Calculated properties

tetragonal Ge10 Ir4 Tm5 (P4/mbm, no. 127)
functional: r²SCAN
shear modulus: 58 GPa
Young's modulus: 152 GPa

tetragonal Ge1 Hg2 Te4 (I-42m, no. 121)
functional: r2SCAN+rVV10
shear modulus: 12 GPa
Young's modulus: 32 GPa

B20 PdAl
functional: DFT-LDA
shear modulus: 77 GPa
Young's modulus: 203 GPa

monoclinic C3 Ti5 Zr1 (C2/m, no. 12)
functional: r²SCAN
shear modulus: 106 GPa
Young's modulus: 267 GPa

triclinic Cd15 N32 Ni1 Si16 (P1, no. 1)
functional: r²SCAN
shear modulus: 97 GPa
Young's modulus: 249 GPa

monoclinic Bi2 Co1 Ni2 S2 (C2/m, no. 12)
functional: r²SCAN
shear modulus: 25 GPa
Young's modulus: 66 GPa

tetragonal Mg1 P2 (P43212, no. 96)
functional: r²SCAN
shear modulus: 25 GPa
Young's modulus: 65 GPa

rhombohedral B1 Se1 W1 (R-3m, no. 166)
functional: r2SCAN+rVV10
shear modulus: 50 GPa
Young's modulus: 126 GPa

defect chalcopyrite ZnGa2Te4
functional: r2SCAN+rVV10
shear modulus: 23 GPa
Young's modulus: 58 GPa

L12 NiPt3
functional: r²SCAN
shear modulus: 95 GPa
Young's modulus: 254 GPa

tetragonal As16 Be8 Sn7 V1 (I-4, no. 82)
functional: r²SCAN
shear modulus: 42 GPa
Young's modulus: 105 GPa

triclinic F8 Sn2 Zr1 (P-1, no. 2)
functional: r2SCAN+rVV10
shear modulus: 15 GPa
Young's modulus: 36 GPa

cubic Ag1 Ca1 (Pm-3m, no. 221)
functional: r²SCAN
shear modulus: 16 GPa
Young's modulus: 41 GPa

Rh3Sn2Si (P1)
functional: r²SCAN
shear modulus: 58 GPa
Young's modulus: 151 GPa

tetragonal Cu2 Ru1 Y3 (P4/mmm, no. 123)
functional: r²SCAN
shear modulus: 41 GPa
Young's modulus: 106 GPa

Mn5Pd10In4Sb (R-3m)
functional: r²SCAN
shear modulus: 32 GPa
Young's modulus: 88 GPa